Computed values

Q: What does DFT-PBEsol give for Sb substituting for Pb in Li6PtPb2 in P-62m (1 in 6) (remark: doubtful)?
A: The ΔE_sub is -0.76 eV.

Q: What does DFT-PBEsol give for Sc3AlInN5 in Cm?
A: The static k value is 42.4.

Task: estimate the RPBE result for the (11-20) surface of layered hexagonal AlN in P63/mmc (16.5 Å film).
Answer: electron affinity 2.31 eV
As measured, AlN (P63mc) has an electron affinity of 1.9 eV.

Q: What does DFT-PBE give for the (100) surface of In5P3As2 in I-4m2 (8.6 Å film)?
A: The average nearest-neighbor distance is 2.586 angstrom, the film thickness t from the outermost nuclear positions is 7.125 angstrom and the minimum interatomic distance is 2.544 angstrom.